Calculated properties

1. GeBi6Te10 (R-3m): revPBE0 computed minimum direct band gap 1.603 eV
2. Ag3Na3As2 (R-3m), +1.2% [1-100] uniaxial strain: HSE06 computed minimum direct band gap 1.100 eV, elastic strain energy 0.268 meV atom⁻¹, stress along the uniaxial loading direction (positive for tension) 0.316 GPa
3. C10H6O6 (C2/c), pressurized to 1 GPa: evGW0@r²SCAN computed minimum direct band gap 4.895 eV
4. stibnite antimony(III) sulfide, (100) plane strained biaxially by -0.75%: PBEsol+D3(BJ) computed minimum direct band gap 1.331 eV [expt.: unstrained Sb2S3 (Pnma): smallest direct gap 1.72 eV (single crystal, direct, optical absorption)]
5. ordered WS1.5Te0.5, two-dimensional crystal: GW (G₀W₀@r²SCAN) computed minimum direct band gap 2.487 eV
6. CO2 (carbon dioxide) (P42/mnm), pressurized to 4 GPa: GW (G₀W₀@r²SCAN) computed minimum direct band gap 11.35 eV
7. InScY6N8 (P2/m), (100) plane strained biaxially by -1%: HSE06 computed minimum direct band gap 1.448 eV
8. ScKSe2 (P3m1): HSE06 computed minimum direct band gap 2.921 eV